DFT results

- zinc oxide, Sb_Zn, charge +2, spin 1/2, about C3v symmetry, nucleus: Zn with 4 O at 1.93 to 2.11 Å, 3.31 Å from the atom with the most spin, mean of 3 alike: r²SCAN on HSE06 geometries (remark: this charge is never the stable one; the isotropic part lacks core polarization) a_iso(⁶⁷Zn) -0.65 MHz, Zn-67 anisotropic HFCC A_dip (A∥ = A_iso + 2A_dip) 0.36 MHz
- IGZO (No. 10), (N_O–Sn_Ga) defect complex, Ga and Zn ordered in rows, charge +1, spin 1/2, on the O site with 2 Ga and 2 Zn at a mean 2.03 Å, about C1 symmetry, nucleus: Zn with 3 O at 1.95 to 1.99 Å and 1 N at 1.98 Å, 1.98 Å from the atom with the most spin: DD-PBE0 on HSE06 geometries (remark: the isotropic part lacks core polarization) a_iso(⁶⁷Zn) -19.3 MHz, Zn-67 anisotropic HFCC A_dip (A∥ = A_iso + 2A_dip) -1.39 MHz
- diamond cubic Si (Fd-3m), interstitial Zn, charge +1, spin 1/2, about Td symmetry, nucleus: Zn with 10 Si at 2.47 to 2.77 Å, part of the defect and with the most spin: DD-PBE0 on HSE06 geometries (remark: probably depends on the cell's size; the isotropic part lacks core polarization) a_iso(⁶⁷Zn) 676 MHz, Zn-67 anisotropic HFCC A_dip (A∥ = A_iso + 2A_dip) 0.00 MHz
- 4H-silicon carbide (No. 186), Zn_Si, 4H polytype, charge 0, spin 1, on the hexagonal site of Si, about Cs symmetry, nucleus: Zn with 4 C at 1.96 to 2.12 Å, part of the defect, 2.12 Å from the atom with the most spin: r²SCAN on HSE06 geometries (remark: the isotropic part lacks core polarization) a_iso(⁶⁷Zn) -35.4 MHz, Zn-67 anisotropic HFCC A_dip (A∥ = A_iso + 2A_dip) -5.47 MHz
- gallium nitride, Zn_Ga, charge 0, spin 1/2, about Cs symmetry, nucleus: Zn with 4 N at 1.98 to 2.15 Å, part of the defect, 2.15 Å from the atom with the most spin: r²SCAN on HSE06 geometries (remark: the isotropic part lacks core polarization) a_iso(⁶⁷Zn) -28.3 MHz, Zn-67 anisotropic HFCC A_dip (A∥ = A_iso + 2A_dip) 5.48 MHz
- beta-gallium oxide, Zn_Ga, charge 0, spin 1/2, on the Ga site with 4 O at a mean 1.84 Å, about Cs symmetry, nucleus: Zn with 4 O at 1.89 to 2.02 Å, part of the defect, 2.02 Å from the atom with the most spin: DD-PBE0 on HSE06 geometries (remark: the isotropic part lacks core polarization) a_iso(⁶⁷Zn) -17.9 MHz, Zn-67 anisotropic HFCC A_dip (A∥ = A_iso + 2A_dip) 2.87 MHz